Calculated properties

DFT (LDA) predicts that Co3Pd3Sb2 [P4mm, no. 99] has a magnetic moment of 0.2 μ_B/atom.

DFT-PBEsol gives HfNb3Se5O3 [Pmm2] an average volume per atom of 19 Å^3/atom.

PW91 gives BiAlO3 [R3m, no. 160] a conduction-band effective mass of 0.32 m_e.

DFT-HSE06 predicts that TiGaAl2Sb4 [P-4m2] has a magnetic moment of 0.1 μ_B/atom.

DFT-PBE predicts that BaZrS3 [P63/mmc] (remark: doubtful: it includes the strain energy of another functional's geometry) has an enthalpy of formation of -1.8 eV per atom.

DFT-PBE predicts that MgCd3Te4 [Amm2] has a conduction-band effective mass of 0.08 m_e.

DFT-PBE predicts that Ni2Ga [P63/mmc] (remark: doubtful) has an electronic DOS in a window of about ±0.2 eV centered on the Fermi energy of 0.482 states/eV per atom.

DFT-PBEsol gives IrCuAl2 [P3m1, no. 156] (with the lattice vectors of NiCuAl2) an average nearest-neighbor distance of 2.469 Å and an Ir-site bond length averaged over the 12 nearest neighbours of 2.645 Å.